DFT results

r2SCAN+rVV10 predicts that a top Sr atom (originally bonded to 7 F) carrying 2 py (py = pyridine) on SrF₂ surface with (111) orientation (in-plane supercell area: 1.29 nm2) (remark: a state may be metastable; crowded by its periodic images) has a q_Bader(Sr) of 1.73 e, a net Bader charge of all ligands of 0.02 e, a distance the Sr atom is displaced outwards of 0.23 angstrom, a shortest strontium–surface bond length of 2.49 angstrom and a number of bonds anchoring the strontium atom to the surface that remain of 7.
r2SCAN+rVV10 predicts that Sr on Mo's site in 3R-MoS2 in R3m (remark: this charge state isn't settled) has a Bader charge of the Sr atom in charge state 0 of 1.32 e and a Bader charge of the Sr atom in charge state -3 of 1.25 e.
DFT (r2SCAN) gives Sr at the Li position (SrLi) in rhombohedral LiNbO₃ in R3c, rhombohedral a Bader charge of the Sr atom in charge state +1 of 1.57 e.